## HfPd<sub>3</sub>, thin film exposing the (0001) face, approximately 12 Å thick, with Pt on the outermost Pd sites
HSE06 hybrid DFT results
electronic density of states near the Fermi level (within about 0.2 eV): 0.179 states/eV per atom

## aragonite CaCO3 (Pnma), (001) surface, 7.9 Å film
r2SCAN meta-GGA results
ionization energy: 5.27 eV

## CaMg6Zn6 (P6/mmm), neutral Ca-on-Zn antisite, 39-atom cell, from the pure elements
PET-OMAD-S (machine-learned potential) results
defect formation energy: 1.28 eV

## LaAt<sub>3</sub> (#63)
r2SCAN+D4 results
formation energy per atom: -1.81 eV per atom

## hexagonal VB<sub>2</sub>, substitutional W impurity at the vanadium site, 1 out of 8
r2SCAN meta-GGA results
substitution energy E<sub>sub</sub>: 1.96 eV

## ScTiSnN (#164), neutral vacancy on the Sc sublattice, pure-element reservoirs, 32-atom supercell
BEEF-vdW results
remark: doubtful: it includes the strain energy of another functional's geometry
defect formation energy: 3.02 eV

## Ag2Pd3Sn (C2/m), (010) surface, 8.3 Å film
GGA-PBEsol results
electron work function: 4.68 eV

## Ba<sub>3</sub>ScPb<sub>2</sub>O<sub>9</sub> (#164), substitutional Cd impurity at the Pb site, 1 out of 4
r2SCAN meta-GGA results
substitution energy E<sub>sub</sub>: 2.65 eV